Q: What does HSE06 give for Mn2TaMoO6 in R3, #146?
A: The site magnetic moment (max.) is 4.18 μB, the magnetisation μ0M is 0.71 T and the energy by which FM order is favored over the best competing order is -101 meV per magnetic atom.

Q: What does HSE06 give for In(OH)F2 in Cc?
A: The calculated minimum direct band gap is 4.88 eV.

Q: What does PBE0 give for CoIBr in I212121?
A: The volume per atom is 37.1 Å³/atom.

Q: What does r2SCAN+rVV10 give for RbCdAs in P6_3/mmc, #194?
A: The mass density is 4.80 g/cm^3, the E_hull (compound itself excluded from the hull) is 29 meV/atom and the cohesive energy Ec is 2.25 eV per atom.

Task: estimate the r2SCAN+U result for BiMnO3 in R-3, #148.
Answer: volume per atom 12.4 Å³/atom

Q: What does PBE give for MgAl2S4 in Fd-3m?
A: The heat of formation is -1.19 eV per atom.

Q: What does PBE give for KSc3O5 in R32?
A: The magnetic moment per atom is 0.00 μB/atom.

Task: estimate the PBE result for trirutile MgSb2O6.
Answer: magnetic moment per atom 0.00 μB/atom

Task: estimate the r2SCAN+rVV10 result for Li2HfI6 in P-31m, #162.
Answer: magnetic moment per atom 0.00 μB/atom

Task: estimate the PBE result for Ca4HfN4 in P-1, #2.
Answer: volume per atom 17.0 Å³/atom

Q: What does PBE give for cubic RbPbCl3?
A: The mass density is 3.56 g/cm^3, the E_hull (compound itself excluded from the hull) is 40 meV/atom and the cohesive energy Ec is 3.11 eV per atom.

Q: What does r2SCAN+U+rVV10 give for Sr2VO3Cl in Pmmn?
A: The magnetic moment per atom is 0.00 μB/atom.

Q: What does r2SCAN give for LiAlSi2N4 in I-4?
A: The magnetic moment per atom is 0.00 μB/atom.

Q: What does r2SCAN give for TiCu3 in Pmmn, #59?
A: The average volume change per H atom added is 2.7 Å³.

Q: What does r2SCAN+rVV10 give for NiVF6 in R-3, #148?
A: The energy by which FM order is favored over the best competing order is -20.3 meV per magnetic atom.

Q: What does r2SCAN give for Gd2OsH6 in Fm-3m, #225?
A: The magnetic moment per atom is 1.72 μB/atom.

Q: What does DFT (HSE06) give for rutile NiF2?
A: The HSE06 starting-point band gap for G0W0 is 5.98 eV.

Q: What does r2SCAN give for Sr2TiVO6 in Fm-3m, #225?
A: The mass density is 5.29 g/cm^3, the E_hull (compound itself excluded from the hull) is 11 meV/atom, the cohesive energy Ec is 6.23 eV per atom and the electronic DOS g(EF) is 0.25 per eV per atom.

Task: estimate the PBEsol result for LaLu2Pt2 in Pnma, #62.
Answer: mass density 12.14 g/cm^3 and electronic DOS g(EF) 0.73 per eV per atom

Task: estimate the r2SCAN+U result for In4VF7 in Cm, #8.
Answer: heat of formation -2.25 eV per atom

Q: What does r2SCAN give for Li7Ni in Fm-3m, #225?
A: The heat of formation is 0.12 eV per atom.

Task: estimate the G0W0 from r2SCAN result for defect chalcopyrite CdGa2Te4 in I-4 (start: r²SCAN).
Answer: lowest direct QP gap from one-shot GW starting from r2SCAN 2.28 eV and direct QP gap minus fundamental QP gap (G_0W_0 from r2SCAN) 0.00 eV

Task: estimate the r2SCAN with independent particles and HSE06's gap result for Cs2AlH2(BH4) in Cmcm, #63 (gap: HSE06, wavelength: 589, thickness: 500).
Answer: independent-particle electronic dielectric constant 3.69

Task: estimate the G0W0 from r2SCAN result for RbTlBr3 in C2/m (start: r²SCAN).
Answer: lowest direct QP gap from one-shot GW starting from r2SCAN 3.62 eV and direct QP gap minus fundamental QP gap (G_0W_0 from r2SCAN) 0.02 eV

Task: estimate the r2SCAN result for Li3TaS4 in P-43m.
Answer: heat of formation -1.33 eV per atom

Task: estimate the r2SCAN result for BaCu2Cd(CN)4 in P4/mmm, #123.
Answer: mass density 3.35 g/cm^3, E_hull (compound itself excluded from the hull) 274 meV/atom, cohesive energy Ec 5.09 eV per atom and electronic DOS g(EF) 0.04 per eV per atom

Q: What does the learned potential PET-OMATPES, at its own relaxed structure and not DFT's give for Li2Cr3V2S8 in P-3m1, #164?
A: The average atomic volume at the MLIP-relaxed geometry is 17.22 Å³/atom, the MLIP formation energy of the MLIP-relaxed structure is -1.233 eV per atom and the energy relative to competing phases after MLIP-only relaxation is 41 meV/atom.

Q: What does r2SCAN give for SrNi3 in R-3m?
A: The mass density is 6.07 g/cm^3, the cohesive energy Ec is 3.94 eV per atom and the electronic DOS g(EF) is 0.912 per eV per atom.

Task: estimate the r2SCAN+rVV10 result for CuRhSe2 in P-3m1, #164.
Answer: mass density 7.95 g/cm^3, E_hull (compound itself excluded from the hull) 101 meV/atom and cohesive energy Ec 4.16 eV per atom

Q: What does r2SCAN+U give for LiFeF4 in I41/a?
A: The calculated bandgap is 3.93 eV.

When TlNiF3 (P63/mmc) is measured, the saturation moment per atom is 0.084 μB (6H, 77 K).
Q: What does r2SCAN give for hexagonal TlNiF3 in P63/mmc?
A: The magnetic moment per atom is 0.13 μB/atom.

Q: What does DD-r2SCANH give for Na5VO4F2 in P2_1, #4?
A: The DD-r²SCANH direct–fundamental gap difference Eg,dir − Eg is 0.11 eV.